Simulation summary

Q: What does r²SCAN give for monoclinic GdGaGe2O7 in P21/c?
A: The electron density of states mass is 0.25 m_e, the effective density of conduction states at 300 K is 3.1e+18 per cm³, the distance to the next conduction band of its spin is 0.99 eV, the distance to the conduction bottom of the other spin is 0.06 eV, the hole mass is 5.2 m_e and the hole density of states mass is 6.5 m_e.

Q: What does r²SCAN give for orthorhombic CeTcH4 in Ama2?
A: The electron density of states mass is 5.2 m_e, the effective density of conduction states at 300 K is 3e+20 per cm³, the distance to the next conduction band of its spin is 0.02 eV, the hole mass is 24 m_e, the hole density of states mass is 19 m_e and the effective density of valence states at 300 K is 2e+21 per cm³.